First-principles data

With DLPNO-CCSD(T)/CBS//B3LYP-D4 plus ωB97M-V/SMD solvation, we obtain for the SiHF$_{3}$ + HOCl reaction yielding HCl + SiF$_{3}$(OH) in water (1 mol dm⁻³ in pure water, undissociated forms, no explicit solvent) (remark: checked against only a few measurements) a reaction free energy at 25 °C of -365.2 kJ/mol.
With ωB97M-V/C-PCM//B3LYP-D4, we obtain for the HOCl + SiH$_{2}$(OH)(AsH$_{2}$) reaction yielding HCl + SiH$_{2}$(OH)(OAsH$_{2}$) in water (1 mol dm⁻³ in pure water, undissociated forms, no explicit solvent) (remark: checked against only a few measurements) a reaction free energy at 25 °C of -299.3 kJ/mol.
With ωB97M-V/C-PCM//B3LYP-D4, we obtain for the aqueous-phase reaction of In(OH)$_{2}$(NHInF$_{2}$(H$_{2}$O))(H$_{2}$O) with H$_{2}$O to give In(OH)$_{2}$(NH$_{2}$)(H$_{2}$O) and InF$_{2}$(OH)(H$_{2}$O) (1 mol dm⁻³ in pure water, undissociated forms, no explicit solvent) (remark: checked against only a few measurements) a reaction free energy at 25 °C of 14.7 kJ/mol.
With ωB97M-V/C-PCM//B3LYP-D4, we obtain for the formation of W(O)$_{2}$(OH)(NH$_{2}$) and W(O)$_{2}$(OH)$_{2}$ from H$_{2}$O and W(O)$_{2}$(OH)(NHW(O)$_{2}$(OH)) in an aqueous medium (1 mol dm⁻³ in pure water, undissociated forms, no explicit solvent) (remark: checked against only a few measurements) a reaction free energy at 25 °C of -48.9 kJ/mol.
With ωB97M-V/SMD//B3LYP-D4, we obtain for the reaction H$_{3}$PO$_{4}$ + Ge(OH)(OGeH$_{3}$)$_{3}$ → P(O)(OH)$_{2}$(OGe(OH)(OGeH$_{3}$)$_{2}$) + GeH$_{3}$(OH) in aqueous solution (1 mol dm⁻³ in pure water, undissociated forms, no explicit solvent) (remark: checked against only a few measurements) a reaction free energy at 25 °C of -4.0 kJ/mol and an electronic energy change of the reaction of -9.4 kJ/mol.
Calculations on the aqueous reaction HF + Si(OH)3(Ge(GeH3)3) → SiF(OH)3 + GeH(GeH3)3 (undissociated molecules at 1 mol/L in pure water, no explicit solvent) with LC-ωPBE-D3(BJ)/SMD//B3LYP-D4 (remark: checked against only a few measurements; the continuum hydrates HF too weakly) yield a reaction free energy at 25 °C of -122.0 kJ/mol.
Calculations on the Si(NH$_{2}$)$_{3}$(SiH$_{3}$) + H$_{2}$O reaction yielding Si(OH)(NH$_{2}$)$_{3}$ + SiH$_{4}$ in water (1 mol dm⁻³ in pure water, undissociated forms, no explicit solvent) with LC-ωPBE-D3(BJ)/SMD//B3LYP-D4 (remark: checked against only a few measurements) yield a reaction free energy at 25 °C of -113.8 kJ/mol.
Calculations on the solution-phase reaction SiF$_{3}$(NHSiF$_{3}$) + H$_{3}$PO$_{4}$ → SiF$_{3}$(NH$_{2}$) + SiF$_{3}$(OP(O)(OH)$_{2}$) with water as the solvent (1 mol dm⁻³ in pure water, undissociated forms, no explicit solvent) with LC-ωPBE-D3(BJ)/SMD//B3LYP-D4 (remark: checked against only a few measurements) yield a reaction free energy at 25 °C of -27.1 kJ/mol.